Formula; System; Theory; Remark; Result
bare W(110); "reaction C8H10N* + H2O → PhNMe2 + OH* at a full inhibitor layer of N,N-dimethylaniline (bound by PhNMe2 → C8H10N* + ½ H2; 2.0 per nm²), 1.48 nm² cell"; optB88-vdW//r²SCAN+rVV10; "r2SCAN+rVV10 missed its lab check on layers' densities and losses; a higher saddle may lie on the way; a lower path may exist"; "Ea from the adsorbed state 1.37 eV; ΔE‡ relative to the separated reactants 1.08 eV"
amorphous SiO2 with 4.1 OH per 100 Å² of surface; "reaction O-H* + Ta(NtBu)(NMe2)3 → O-Ta(NtBu)(NMe2)2* + HNMe2 (Ta(NtBu)(NMe2)3 = (tert-butylimido)tris(dimethylamido)tantalum) at a full inhibitor layer of (dimethylamino)trimethylsilane (bound by SiMe3(NMe2) + H* → SiC3H9* + C2H7N; 2.8 per nm²), less one molecule per cell,, surface cell area 1.45 nm², p = 10 Pa"; transition-state theory on ωB97M-V//r²SCAN+rVV10; "not checked against measurements; includes a rearrangement of the surface; one patch of a glass that a learned potential made; the slab has a lower form; with estimated vibrations"; "common logarithm of the rate coefficient for the reverse process (per second) at 250 °C 4.3; log10 of the reactive sticking probability at 250 °C -0.5"